r2SCAN run on Rb6Tl3As2P (C2) (remark: doubtful) finished: conduction-band effective mass = 0.88 m_e
r2SCAN run on AlCrSe₃ (Cmc2₁) finished: conduction-band effective mass = 0.78 m_e
PBEsol run on TiZrO₄ (P2/c) finished: conduction-band effective mass = 1.86 m_e
rVV10 run on Li2TeI6 (R-3), sheet, 1 layer (remark: doubtful) finished: conduction-band effective mass = 2.11 m_e
LDA run on RuPbO₃ (P2₁/m) (remark: doubtful) finished: conduction-band effective mass = 1.18 m_e
LAK run on HgCdSSe (P3m1) finished: conduction-band effective mass = 0.06 m_e
r2SCAN run on Al₂GaPSb₂ (Imm2) finished: conduction-band effective mass = 0.20 m_e
r2SCAN+D3(BJ) run on InGa5TeSe5 (Cm) finished: conduction-band effective mass = 0.14 m_e
PBEsol run on SnMgNa₂Se₄ (I4̄) finished: conduction-band effective mass = 0.24 m_e
r2SCAN run on CsLuTe2 (R-3m) finished: conduction-band effective mass = 0.43 m_e
r2SCAN+rVV10 run on BiIn₃Sb₂S₆ (Cm) (remark: doubtful) finished: conduction-band effective mass = 0.34 m_e
r2SCAN+D3(BJ) run on RhTeBr (C2/m), atomically thin sheet, 3 layers thick finished: conduction-band effective mass = 0.35 m_e
rev-vdW-DF2 run on NiSe4S2F2 (Cm) finished: conduction-band effective mass = 1.06 m_e
HISS run on Hg₂BeTe₃ (Cmc2₁) finished: conduction-band effective mass = 0.10 m_e
r2SCAN+D3(BJ) run on GaAlCa₂As₂O₂ (Cm) finished: conduction-band effective mass = 0.30 m_e
r2SCAN+D3(BJ)-ATM run on Al₂ScYO₆ (Pmn2₁) finished: conduction-band effective mass = 5.67 m_e
r2SCAN run on SnInI₃ (R3̄) (remark: doubtful) finished: conduction-band effective mass = 0.57 m_e
GAM run on Sn₂Ca₄S₃O₅ (Pm) finished: conduction-band effective mass = 0.35 m_e
r2SCAN run on Be4Hg2Zn2Te5Se3 (Cm) finished: conduction-band effective mass = 0.14 m_e
r2SCAN run on ScLuCF₂ (C2/m) finished: conduction-band effective mass = 0.63 m_e
r2SCAN run on Ga₆PSb₅ (C2) finished: conduction-band effective mass = 0.04 m_e
r2SCAN+D3(BJ) run on TiHf₂S₃Se₃ (R3) finished: conduction-band effective mass = 0.65 m_e
vdW-DF2 run on Rb₃Te₂Se (P3) finished: conduction-band effective mass = 0.29 m_e
PBEsol run on β-CuCNS (R3m) finished: conduction-band effective mass = 1.31 m_e
vdW-DF run on Pb4CdTe5 (C2/m) (remark: doubtful) finished: conduction-band effective mass = 0.14 m_e
HISS run on Nb₂BaO₆ (C2/m) finished: conduction-band effective mass = 1.05 m_e
HISS+SOC run on GaCdSbSe (R3m) finished: conduction-band effective mass = 0.08 m_e
rVV10 run on In₂TeSe (Cm), atomically thin sheet, 1L nanosheet finished: conduction-band effective mass = 0.37 m_e
SCAN run on TiSiO₄ (I4₁md) finished: conduction-band effective mass = 2.18 m_e
HSE06+D3(BJ) run on Bi₂BaF₁₂ (P1̄), atomically thin sheet, 1L nanosheet finished: conduction-band effective mass = 1.20 m_e
rVV10 run on WSTe (Imm2) finished: conduction-band effective mass = 0.52 m_e
PBEsol run on CaSr₅SeTe₅ (Cm) (remark: doubtful) finished: conduction-band effective mass = 0.34 m_e